HSE06 run on Ni on Si's site near the interface of pseudomorphic Si0.75Ge0.25 on Si(001), 1.9 Å into the Si from interface 1, at a site bonded to 4 Si (remark: one site in one model) finished: ET,vert(0→-1) − EV(Si0.75Ge0.25) = 0.53 eV, reorganisation energy released in charge state -1 after vertical charge transition from 0 = 0.14 eV, ET,vert(-1→0) − EV(Si0.75Ge0.25) = 0.21 eV, reorganisation energy released in charge state 0 after vertical charge transition from -1 = 0.17 eV, mass-weighted distortion ΔQ (0/-1) = 3.6 amu^½ Å
HSE06 run on Si vacancy near the SiO2/Si0.75Ge0.25(110) interface (Si0.75Ge0.25 strained to Si), d_int = 4.7 Å in Si0.75Ge0.25 (interface #1), 1NN shell: 1 Ge, 3 Si (remark: one site in one model; this method missed its lab check) finished: ET,vert(-1→-2) − EV(Si0.75Ge0.25) = 1.11 eV, reorganisation energy released in charge state -2 after vertical charge transition from -1 = 0.26 eV, ET,vert(-2→-1) − EV(Si0.75Ge0.25) = 0.49 eV, reorganisation energy released in charge state -1 after vertical charge transition from -2 = 0.36 eV, mass-weighted distortion ΔQ (-1/-2) = 5.7 amu^½ Å